Calculated properties

monoclinic Sn3S4Se2 (space group Cm, No. 8), -1.5% equibiaxial strain in (001) | r2SCAN+D3(BJ) | hole conductivity effective mass (directional harmonic mean) 0.639 m0 | energy relative to the unstrained structure 5.465 meV atom⁻¹ | average in-plane stress (tensile positive) -2.451 GPa
SrGa2Se4 (space group Cccm) | PBEsol+D3(BJ) (remark: doubtful) | hole conductivity effective mass (directional harmonic mean) 0.672 m0
orthorhombic zinc germanium dinitride (space group Pna2_1, No. 33), +4.5% equibiaxial strain in (001) | DFT-LDA | hole conductivity effective mass (directional harmonic mean) 0.391 m0 | energy relative to the unstrained structure 53.11 meV atom⁻¹ | average in-plane stress (tensile positive) 15.60 GPa
tetragonal sodium orthothiostannate (space group P-42_1c, No. 114), under uniaxial strain of +2% in the [110] direction, other dimensions fixed | GGA-PBE | hole conductivity effective mass (directional harmonic mean) 1.097 m0 | energy relative to the unstrained structure 0.648 meV atom⁻¹ | uniaxial stress (+ tensile, − compressive) 0.607 GPa